Q: What does r2SCAN+rVV10+SOC give for substitutional defect Re_Zr in an unsupported 1T-ZrSe2 sheet one monolayer thick (remark: such values missed their lab check)?
A: The transition level above valence band (0/-1) is 0.69 eV, the transition level below conduction band (0/-1) is -0.01 eV, the transition level relative to the vacuum level (0/-1) is -5.14 eV, the transition level above valence band (-1/-2) is 1.01 eV, the transition level below conduction band (-1/-2) is -0.33 eV and the transition level relative to the vacuum level (-1/-2) is -4.82 eV.

Task: estimate the LAK on r2SCAN geometries result for an O atom (bonded to 2 In and 1 Ga; 3.10 Å from the defect) at an O vacancy (charge 0; the missing O was bonded to 1 In, 1 Ga and 2 Zn; nearest metals Ga at 1.6 Å, Zn at 1.8 Å, In at 2.2 Å, Zn at 2.6 Å and Ga at 3.5 Å) in amorphous InGaZnO4 of low density (5.53 g/cm³) (remark: such values missed their lab check; a learned potential made the glass).
Answer: quadrupole coupling C_Q of ¹⁷O 4.66 MHz

Q: What does LAK with a full core hole on r2SCAN geometries give for the mean spectrum of 32 random O atoms in In2O3 with an amorphous structure (no defects, spectrum broadened by 1 eV and calibrated in energy to the experimental ZnO peak) (remark: not checked against measurements; a learned potential made the glass)?
A: The peak cross-section of the O K-edge absorption (1st of 2 peaks) is 0.97 Mb and the peak cross-section of the O K-edge absorption (2nd of 2 peaks) is 0.71 Mb.

Task: estimate the r2SCAN+rVV10 result for ZnO (wurtzite) (ε = -3% (biaxial), (0001) film, collective wurtzite-to-wurtzite inversion via the layered-hexagonal geometry) (remark: not checked against measurements).
Answer: switching barrier 469.0 meV per formula unit

Task: estimate the LDA result for polar orthorhombic ZrO2 (space group Pca2_1) with 12.5% of the cations replaced by Gd and 12.5% by Nb (relaxed lattice parameters and positions (zero stress), one Zr24Gd4Nb4O64 SQS, no configurational averaging).
Answer: mean static permittivity (at fixed strain) 27.2, static permittivity along the long axis a (at fixed strain) 22.9, static permittivity along b (at fixed strain) 29.6 and static permittivity along the polar axis c (at fixed strain) 29.0

Q: What does scalar-relativistic r2SCAN give for an isolated neutral I–Ba atom pair (lowest electronic state found, unrestricted calculation)?
A: The net number of unpaired spins (0.8 Å apart) is 3, the net number of unpaired spins (1 Å apart) is 3, the net number of unpaired spins (1.1 Å apart) is 3, the net number of unpaired spins (1.2 Å apart) is 1, the net number of unpaired spins (1.3 Å apart) is 3 and the net number of unpaired spins (1.4 Å apart) is 3.

Task: estimate the r2SCAN-D4//ωB97X-D3(BJ) result for gaseous HfCpH (name: (cyclopentadienyl)hydridohafnium) (remark: not checked against measurements).
Answer: anion vertical detachment energy 0.42 eV

Task: estimate the B2GP-PLYP-D3(BJ)//ωB97X-D3(BJ) result for the electron-induced loss of a singly charged oxygen cation from gas-phase SeOF4 leaving neutral SeF4 and 2 free electrons (remark: not checked against measurements).
Answer: thermochemical threshold energy at 0 K 15.42 eV

Task: estimate the PBEsol ΔSCF on r2SCAN+rVV10 geometries result for a C atom (bonded to 3 H and Al) of intact adsorbed AlMe2(OiPr) on clean Rh(111) (surface coverage 1.01 nm⁻²) (remark: its lab check passed, but had no case like this; partly dissociated, with a bond stretched by over 18%; at best metastable, as a reacted form is lower).
Answer: core-level C 1s binding energy (from the Fermi level, calibrated to one measured line) 283.23 eV

Task: estimate the transition-state theory on rev-vdW-DF2//r2SCAN+rVV10 result for the reaction SiHCl3(g) → SiCl3* + H* (dissociative adsorption) at the two atoms of one dimer (bare Si and bare Si) on (001)-oriented Si with an otherwise Cl-saturated 2×1 surface reconstruction (simulation cell of area 2.36 nm²) (remark: r2SCAN+rVV10 missed its lab check on barriers).
Answer: log10 of the rate constant of crossing the barrier in s⁻¹ (from the adsorbed state, 800 °C) 8.8 and log10 of the rate constant of crossing the barrier in s⁻¹ (from the adsorbed state, 1000 °C) 9.3

Task: estimate the HSE06 on r2SCAN geometries result for an O atom (bonded to 1 In and 2 Ga; 3.19 Å from the defect) at an O vacancy (charge +2; the missing O was bonded to 2 In and 1 Ga; nearest metals In at 2.0 Å, In at 2.4 Å, Ga at 2.6 Å, Ga at 3.0 Å and Ga at 3.4 Å) in amorphous indium gallium zinc oxide with an atomic ratio of In:Ga:Zn = 3:2:1 (remark: such values missed their lab check; a learned potential made the glass).
Answer: quadrupole coupling C_Q of ¹⁷O 5.84 MHz

Q: What does PBEsol on HSE06 geometries give for an oxygen–zirconium divacancy (VO–VZr) in monoclinic ZrO2 (charge -1, spin 1/2, on the O site with 3 Zr at a mean 2.09 Å, about C1 symmetry, nucleus: O with 2 Zr at 1.93 to 2.00 Å, 2.82 Å from the atom with the most spin) (remark: this charge is never the stable one)?
A: The isotropic ¹⁷O hyperfine coupling a is -9.19 MHz, the axial ¹⁷O hyperfine coupling b (A∥ = a + 2b) is -9.79 MHz, the quadrupole coupling eQVzz/h of ¹⁷O is 1.22 MHz and the net spin on the atom (in its Voronoi cell) is 0.063 electrons.

Q: What does r2SCAN ΔSCF on r2SCAN+rVV10 geometries give for an O atom (in C2F3O2; bonded to C, and to Ir of the surface; one of 2 alike) of reacted CF3COOH (split into C2F3O2 (on Ir) and H (on O)) on O-covered Ir(111) (0.25 ML, fcc sites, 2×2) (surface coverage 0.98 nm⁻²) (remark: its lab check passed, but had no case like this; other products may be lower)?
A: The core-level O 1s binding energy (from the Fermi level, calibrated to one measured line) is 531.80 eV.

Task: estimate the ωB97M-V/SMD//B3LYP-D4 with 12 explicit outer waters result for the aqueous species Zn(CH3S)(H2O)4⁺ (trigonal bipyramidal, singlet, ligand bound by 1 thiol S; ligand, in any protonation state: methanethiolate).
Answer: total intrinsic atomic orbital charge on the outer waters 0.27 e

Task: estimate the ωB97M-V//ωB97X-D3(BJ) result for the gas-phase dissociation InMe2(O2CH)⁻ (rearranged) → InMe2⁻ + O2CH (remark: not checked against measurements).
Answer: dissociation energy at 0 K 3.85 eV

Q: What does r2SCAN + Landauer transport give for tungsten incorporated on the nickel sublattice at the Σ5 (310) symmetric tilt grain boundary about [001] in CsCl-type NiAl (solute coverage 3.86 atoms/nm²) (remark: this method missed its lab check on pure metals' clean boundaries; may not be converged)?
A: The specific resistance added to the clean boundary's is 0.291 fΩ m², the specific resistance is 0.865 fΩ m², the mean electron reflection probability is 46.4 % and the Landauer conductance per area is 0.5362 ×10¹⁵ S/m².

Q: What does transition-state theory on r2SCAN+rVV10 give for the etch step (*O)2Si(OH)2 + H2O(g) → (*O)Si(OH)3 + *OH (H2O breaking the Si-O back bond; once the site has reacted with 1 H2O) on a-SiO2 surface with OH coverage of 4.1 nm⁻² (at the silicon atom originally bound to oxygen at 1.61, 1.63, 1.63 and 1.63 Å, with the 1.63 Å bond being cleaved, 1.45 nm² slab model) (remark: this method missed its lab check on barriers; one patch of a glass that a learned potential made; one site of one small amorphous model; the surface is metastable, as it has a lower form)?
A: The log10 of the rate of crossing the barrier in s⁻¹ (from the gas at 1 Torr, per free site, 250 °C) is -6.9, the log10 of the rate of crossing the barrier in s⁻¹ (from the gas at 1 Torr, per free site, 600 °C) is -3.4, the log10 of the rate constant of crossing the barrier in s⁻¹ (from the adsorbed state, 25 °C) is -14.0, the log10 of the rate constant of crossing the barrier in s⁻¹ (from the adsorbed state, 250 °C) is -2.9 and the log10 of the rate constant of crossing the barrier in s⁻¹ (from the adsorbed state, 600 °C) is 3.0.

Task: estimate the scalar-relativistic ωB97M-V result for a homonuclear pair of neutral zinc atoms in isolation (lowest electronic state found, head-on collision, vs. center-of-mass energy) (remark: not checked against measurements).
Answer: distance of closest approach (at 1000 eV) 0.554 Å and distance of closest approach (at 3000 eV) 0.3894 Å

Q: What does r2SCAN+rVV10 give for the reaction GeH4(g) → GeH3* + H* (dissociative adsorption) at the two atoms of one dimer (bare Si and bare Si) on clean Si(001)-2×1 with a single Sn atom at the nearest non-bonded equivalent surface site (surface supercell of 2.36 nm²)?
A: The Ge-Si distance at the transition state (a bond that the reaction forms) is 2.96 Å, the H-Si distance at the transition state (a bond that the reaction forms) is 1.60 Å, the Ge-H distance at the transition state (a bond that the reaction breaks) is 1.81 Å and the lower bound on the transition state's imaginary frequency is 214 cm-1.

Task: estimate the RPBE on r2SCAN geometries result for Mn impurity in Ti2N in P42/mnm, No. 136 (chemical potentials bounded by the elemental phases or spontaneous vacancy formation, competing compounds not considered) (remark: not checked against measurements).
Answer: equilibrium activation energy of diffusion as an interstitial, from its most stable site (Ti-rich) 2.36 eV and equilibrium activation energy of diffusion as an interstitial, from its most stable site (N-rich) 4.13 eV

Task: estimate the optB88-vdW//rev-vdW-DF2 result for TiI2 adsorbate on Al-terminated γ-TiAl (110) (remark: the same calculation in rev-vdW-DF2 missed its lab check).
Answer: formation energy (against Ti(s), HI(g) and H2(g)) -3.95 eV

Q: What does r2SCAN with HSE06 band edges give for a substitutional F impurity at the N site (FN) in sinoite (Si2ON2) (under the most favourable growth conditions for the dopant, Δμ_F = -4.26 eV and Δμ_N = -2.29 eV relative to the elemental phases) (remark: not checked against measurements)?
A: The formation energy with Fermi level at valence band top (charge +2) is -1.55 eV, the formation energy with Fermi level at valence band top (charge +1) is 1.28 eV, the formation energy with Fermi level at valence band top (charge 0) is 3.73 eV, the formation energy with Fermi level at valence band top (charge -1) is 8.27 eV, the formation energy with Fermi level at valence band top (charge -2) is 13.03 eV and the formation energy with Fermi level in mid gap is 3.73 eV.

Q: What does scalar-relativistic PBE0 give for an isolated neutral Ti–Rb atom pair (lowest electronic state found, head-on collision, vs. center-of-mass energy) (remark: not checked against measurements)?
A: The distance of closest approach (at 1000 eV) is 0.560 Å and the distance of closest approach (at 3000 eV) is 0.3866 Å.

Q: What does HSE06 at r2SCAN's lattice give for H in an interstitial position (H_i) in CuAu-I ordered In0.5Ga0.5As in P-4m2, No. 115 (alternating In and Ga (001) layers (actual alloy largely disordered), q = +1, point group Cs)?
A: The bond length H-As (at the defect, 64-site cell, one k-point) is 1.534 Å.

Q: What does r²SCAN give for TaN in P-6m2, No. 187 (WC-type, (10-11)[-12-10] shear, other stress components relaxed)?
A: The distance between the Ta-N neighbours that the load stretches most (at 17.5% shear strain) is 2.533 Å and the distance between the Ta-N neighbours that the load stretches most (at 21% shear strain) is 2.656 Å.

Task: estimate the r²SCAN result for S_Si at the Σ11 (113)[1-10] symmetric tilt grain boundary in CaF2-type NiSi2 (one impurity atom per 0.72 nm²) (remark: not checked against measurements).
Answer: Rice-Wang change in the work of separation per solute atom (negative if embrittling) (solute at its most stable site on either fracture surface) -0.67 eV, change in the work of separation per area (solute at its most stable site on either fracture surface) -0.15 J/m² and free-surface segregation energy from a substitutional site in bulk NiSi2 (negative if bound) (solute at its most stable site on either fracture surface) -2.34 eV

Task: estimate the HSE result for a substitutional O impurity at the As site (OAs) in CuAu-ordered Ga0.5Al0.5As (ordered phase of the alloy) (remark: this method missed its lab check).
Answer: transition level above valence band (+1/-1) 1.12 eV and transition level below conduction band (+1/-1) 0.72 eV

Task: estimate the DD-PBE0 on HSE06 geometries result for a missing Al atom (VAl) in α-Al2O3 (charge -1, spin 1, about C1 symmetry, nucleus: O with 3 Al at 1.76 to 1.86 Å, 2.82 Å from the atom with the most spin).
Answer: isotropic ¹⁷O hyperfine coupling a -1.25 MHz, axial ¹⁷O hyperfine coupling b (A∥ = a + 2b) -1.44 MHz, quadrupole coupling eQVzz/h of ¹⁷O 2.95 MHz and net spin on the atom (in its Voronoi cell) 0.014 electrons

Task: estimate the transition-state theory on rev-vdW-DF2//r2SCAN+rVV10 result for the reaction Hf(NMe2)4 → Hf(NMe2)3* + NMe2* (Hf(NMe2)4 = tetrakis(dimethylamido)hafnium) at a full inhibitor layer of iodoethane (bound by EtI → C2H5* + I*; 2.7 per nm²) on clean Cu(111) (lateral cell area 1.48 nm², under 10 Pa of gas) (remark: not checked against measurements; an unconfirmed saddle; the inhibitors move aside, over an unknown barrier; the product can fall back, so it assumes a further step that takes 1 s; with estimated vibrations).
Answer: log10 of the net rate per site in s⁻¹, ignoring competing reactions (150 °C) -22.9, log10 of the net rate per site in s⁻¹, ignoring competing reactions (250 °C) -22.1 and log10 of the net rate per site in s⁻¹, ignoring competing reactions (350 °C) -21.5

Q: What does PBE0-D3(BJ) give for the gas-phase reaction Te(NCO)2 → Te(NCO) + NCO (remark: not checked against measurements)?
A: The bond dissociation enthalpy at 298 K is 244.4 kJ/mol and the reaction entropy at 298 K and 1 bar is 152 J/(mol K).

Q: What does B2GP-PLYP-D3(BJ)//ωB97X-D3(BJ) give for the gas-phase dissociative electron attachment e⁻ + Ag(Me-amd) → Ag⁻ + Me-amd (Me-amd: N,N'-dimethylacetamidinato) (remark: not checked against measurements)?
A: The thermochemical threshold energy at 0 K is 0.88 eV.

Q: What does r2SCAN+rVV10 give for a free-standing (111) slab of monoclinic (P21/c) HfO2 with 3 cation layers (double-sided H2O adsorption, 4 per side per 49 Å² cell) (remark: this method missed its lab check)?
A: The surface energy (mean of both faces, relative to the crystal and free H2O at 0 K) is -0.16 J/m2 and the energy change from the bare film (per H2O taken up, negative if favorable) is -1.417 eV.